Computed values

crystal  space group  theory  remark  ΔH$_f$ [eV atom⁻¹]
NbSTe  No. 160  MS2  doubtful: it includes the strain energy of another functional's geometry  -0.80
GeCSi6  Pm  PET-OMAD-S (machine-learned potential)  -  0.15
Sc$_3$CuS$_3$Te$_2$  No. 189  MS2  doubtful: it includes the strain energy of another functional's geometry  -1.06
Zn$_2$SnSiN$_4$  No. 7  BLYP  doubtful: it includes the strain energy of another functional's geometry  -0.25